Calculated properties

dried amorphous SiO2, with strained, exposed Si and 1.4 free OH per nm², C atom (bonded to 3 C and Ru; one of 3 alike) of intact adsorbed (2,4-dimethylpentadienyl)(ethylcyclopentadienyl)ruthenium, coverage 0.69 per nm² by HSE06 ΔSCF on r²SCAN+rVV10 geometries (remark: its lab check passed, but had no case like this; one small patch, and a learned potential made the glass; the surface is metastable, as it has a lower form) → C 1s BE (vs. E_vac of the adsorbate-free surface, one-point calibration to experiment) 292.09 eV
gaseous SeEt2, name: diethylselenium by PBE0-D3(BJ)//ωB97X-D3(BJ) (remark: not checked against measurements; the ion is at best metastable) → adiabatic electron affinity (AEA) with the anion as a loose complex of fragments -0.63 eV, vertical detachment energy (VDE) of the anion as a loosely bound fragment complex 1.89 eV